First-principles data

r2SCAN+rVV10 run on bare bixbyite-type In2O3(111), reaction In* + 3 HCl(g) + pyridine(g) → In vacancy holding 3 H + InCl3(py)(g) (py = pyridine) at a top In atom (originally bonded to 5 O), cell area 1.78 nm² (remark: not checked against measurements; the last uptake includes an O atom's return to its site) finished: overall reaction energy per atom removed = -2.79 eV
transition-state theory on ωB97M-V//r2SCAN+rVV10 run on a-SiO2 slab with 4.1 surface OH per nm², tetrakis(ethylmethylamido)hafnium adsorbed on a full inhibitor layer of (dimethylamino)trimethylsilane (bound by SiMe3(NMe2) + H* → SiC3H9* + C2H7N; 2.8 per nm²), supercell area of 1.45 nm² (remark: not checked against measurements; one patch of a glass that a learned potential made; the slab has a lower form; with estimated vibrations) finished: log10 of the rate constant of molecular desorption in s⁻¹ (150 °C) = 11.1, log10 of the rate constant of molecular desorption in s⁻¹ (250 °C) = 12.9
r2SCAN+rVV10 run on disordered RuO2 layer on Ru(0001), with 3.8 OH per nm² (a model of ruthenium's native oxide), reaction Ru(tmm)(CO)3 → Ru(tmm)(CO)2* + CO (Ru(tmm)(CO)3 = tricarbonyl(trimethylenemethane)ruthenium) at a full inhibitor layer of bis(dimethylamino)dimethylsilane (bound by SiMe2(NMe2)2 + H* → SiC4H12N* + C2H7N; 1.9 per nm²), less one molecule per cell,, 1.57 nm² cell (remark: an unconfirmed saddle; one patch of a glass that a learned potential made) finished: Bader charge of the reacting O atom at the transition state = -1.03 e, Bader charge of the reacting Ru atom at the transition state = 0.93 e, Bader charge of the reacting C atom at the transition state = 1.06 e
GGA-PBEsol run on 4H-SiC (P63mc), interstitial He, in the lowest form on its migration path (remark: a rival form or path lies close; not checked against measurements) finished: relaxation volume (charge 0) = 3.3 Å³
r2SCAN+rVV10//rev-vdW-DF2 run on cubic rhodium metal(111) (No. 225) (remark: not checked against measurements) finished: surface energy = 2.67 J/m²
r2SCAN+rVV10 run on monoclinic (P21/c) Hf0.5Zr0.5O2 with Ba on 6.25% of the cation sites and Ta on 12.5% of the cation sites, stress-free, one quasi-random Hf13Zr13Ta4Ba2O64 cell (remark: the monoclinic phase is strongly distorted) finished: density = 7.995 g/cm³, effective polar phonon frequency = 316 cm-1
HSE06 run on hydrogen interstitial close to the amorphous ZrO2/amorphous Al2O3 interface, within amorphous Al2O3, 2.2 Å off interface 1, attached to 1 O in charge state q = +1, to 1 Al in charge state q = -1 (remark: one site in one model; the H stays a proton, with its electrons on the stack's own atoms) finished: net spin moment (charge state 0) = 1 μB, length of the H atom's shortest bond, to O (charge state 0) = 1.011 Å, intrinsic atomic orbital (IAO) charge of the H atom (charge state 0) = 0.38 e, largest Hirshfeld spin of one atom, on Zr (charge state 0) = 0.34 μB
PBE0-D3(BJ)//ωB97X-D3(BJ) run on the gas-phase ligand exchange Si(OCH3)4 + Al(CH3)3 → Si(CH3)(OCH3)3 + Al(CH3O)(CH3)2 (remark: not checked against measurements) finished: activation enthalpy at 298 K (from separated reactants, singlet path) = 18.7 kJ/mol
rev-vdW-DF2 run on TiI4 on H-covered Ru(0001) (θ_H = 1 ML, fcc hollows), molecular adsorbate, areal density 0.99 nm⁻² (remark: not checked against measurements) finished: adsorption energy (negative if bound) = -0.60 eV
B3LYP-D4/C-PCM with 12 explicit outer waters run on [MoCl2(OH)2(H2O)2]⁻ in aqueous solution, octahedral structure, 2S + 1 = 4 finished: mean bond length from Mo to Cl = 2.484 Å, mean bond length from Mo to hydroxide = 2.085 Å, mean bond length from Mo to water = 2.222 Å, number of hydrogen bonds donated to the outer waters = 5, number of hydrogen bonds accepted from the outer waters = 6
HSE06 run on monoclinic IGZO (No. 10), osmium atom occupying a gallium lattice site, Ga and Zn ordered in rows, charge +2, spin 1/2, about Cs symmetry, nucleus: Os with 5 O at 1.82 to 2.06 Å, part of the defect and with the most spin (remark: transition-metal guests' couplings missed their lab check; much of the isotropic part may be the PAW potential's error; the PAW potential made test molecules' isotropic parts too large; the orbital term is left out, and may be large; the isotropic part lacks core polarization; in a test radical the isotropic part was over 25% off the all-electron value) finished: principal ¹⁸⁹Os hyperfine value (smallest in size) = -249 MHz, principal ¹⁸⁹Os hyperfine value (middle in size) = -250 MHz, principal ¹⁸⁹Os hyperfine value (largest in size) = -499 MHz
r2SCAN on HSE06 geometries run on alpha-aluminum oxide (No. 167), magnesium atom occupying an aluminum lattice site, charge 0, spin 1/2, about C1 symmetry, nucleus: O with 3 Al at 1.81 to 1.93 Å and 1 Mg at 1.94 Å, 2.95 Å from the atom with the most spin finished: quadrupole coupling eQVzz/h of ¹⁷O = 2.49 MHz, net spin on the atom (in its Voronoi cell) = 0.026 electrons
r2SCAN on r2SCAN+rVV10 geometries run on HfO2 glass, one N2 molecule, diffusion bottleneck of a single cell, in an Hf4O4 ring, centered 1.88 Å from the closest atom of the guest-free glass, closest contact d(N–O) = 2.24 Å (remark: not checked against measurements; a learned potential made the glass; bonds of the glass change; for the intact gas, which may also react with the glass; a lower path may be missing) finished: barrier to permeation (highest point of the easiest path through the glass, relative to the free gas) = 4.44 eV, barrier to diffusion (highest point of the easiest path through the glass, relative to the lowest site) = 2.71 eV
HSE06//r2SCAN+rVV10 run on Si(111), with one Cl on each top Si atom, after adsorbing 5.2 Cl per nm², reaction Cl(g) → Cl(surface), 1.15 nm² cell (remark: r2SCAN+rVV10 missed its lab check on metals; a rebuilt layer, which a real surface needn't reach) finished: mean reaction energy (from zero up to this coverage) = -2.20 eV
PBE0-D3(BJ) on r2SCAN+rVV10 geometries run on MgSiO3 glass, reaction Si-O + HF → Si-F + H-O of one molecule with one Si-O bond, one representative site: d(Si–O) = 1.62 Å, attacked Si neighbors 4 O, leaving O neighbors 1 Si + 2 Mg, ∠Si–O–X = 98°, 130° from this bond (remark: a learned potential made the glass; the highest of 2 saddles) finished: calculated gap of the cell at Γ (at the transition state) = 6.58 eV
B2GP-PLYP-D3(BJ)//ωB97X-D3(BJ) run on the gas-phase dissociative ionization e⁻ + WI3 → WI2⁺ + I + 2 e⁻ (remark: not checked against measurements) finished: thermochemical threshold energy at 0 K = 10.83 eV
harmonic transition-state theory on RPBE//rev-vdW-DF2 run on the reaction PH2* → PH* + H* on Si-terminated Mo3Si(110) finished: log10 of the forward rate constant in s⁻¹ (200 °C) = 10.0, log10 of the forward rate constant in s⁻¹ (300 °C) = 10.5, log10 of the forward rate constant in s⁻¹ (400 °C) = 10.9, log10 of the backward rate constant in s⁻¹ (300 °C, per site at unit coverages) = 8.4
ωB97M-V/SMD//B3LYP-D4 run on breaking of the Si-O bond in a cluster model of SiO2, Si(OH)F2-OSiH3, by aqueous H2O2 along a pathway that preserves the latter's O-O bond, microsolvated by 3 extra waters, 1 mol/L etchant, associative route (remark: this method missed its lab check) finished: electronic energy of the product complex relative to the separated reactants = -6.2 kJ/mol
RPBE//r2SCAN+rVV10 run on Si0.5Ge0.5(100)-(2×1):H (one H per dimer atom), etch step (*GeH)(*Si)2SiF + HF(g) + H2O(g) → (*Si)2SiF2 + *GeH2 + H2O(g) (HF breaking the Si-Ge dimer bond, with H2O as the proton's relay), scission of the 2.46 Å bond at the Si center initially coordinated by one F (1.62 Å), two Si (2.35, 2.36 Å) and one Ge (2.46 Å), 1.22 nm² cell (remark: not checked against measurements; one random arrangement of the alloy) finished: co-adsorption energy of both molecules before reaction (negative if bound) = -0.34 eV, reaction energy (from the separated reactants to the separated products) = -0.94 eV, reaction energy (from the separated reactants to the adsorbed products, before desorption) = -0.89 eV, desorption energy of the gaseous product = -0.05 eV
B2GP-PLYP-D3(BJ)//ωB97X-D3(BJ) run on gas-phase dissociative electron attachment e⁻ + ZrCl2(NMe2)2 → ZrCl(NMe2)2⁻ + Cl (remark: not checked against measurements) finished: thermochemical threshold energy at 0 K = 4.87 eV
rev-vdW-DF2 run on C2H4(ads) on Ti5Si3(0001) with Si/Ti termination (remark: the program warned about an electronic state) finished: shortest bond from adsorbate C to surface Ti = 2.15 Å, shortest bond from adsorbate H to surface Ti = 2.06 Å, longest C-H bond length within the adsorbate = 1.14 Å, C-C bond length within the adsorbate = 1.48 Å
rev-vdW-DF2 run on single WS2 sheet on a polar monolayer Al2Se3 substrate of the α-In2Se3 structure type, √3×√3 polar layer rotated 30° and strained to the 2×2 WS2 lattice, octahedrally coordinated side toward the overlayer, polarization away from it (remark: not checked against measurements) finished: interlayer binding energy = 16.66 meV/Å², interlayer spacing between the facing atomic planes = 3.400 Å, electrostatic potential step (vacuum above minus below) = -1.855 V
ωB97M-V with measured sublimation enthalpies and rev-vdW-DF2's formation energy of the solid run on reaction Ru(acac)3(g) + SiH4(g) → RuSi(s) + 3 CH3CHO(g) + 3 C2H4(g) + 3 CO(g) + 1/2 H2(g), acac: acetylacetonate (remark: this method missed its lab check) finished: reaction enthalpy at 298 K = 2.60 eV
r2SCAN+rVV10//rev-vdW-DF2 run on Mo(NH3)F3* dissociation to Mo(NH3)F2* and F* on the Mo/N termination of β-Mo2N(001) (remark: this method puts whole depositions too far uphill) finished: reaction energy (each species adsorbed separately) = -0.04 eV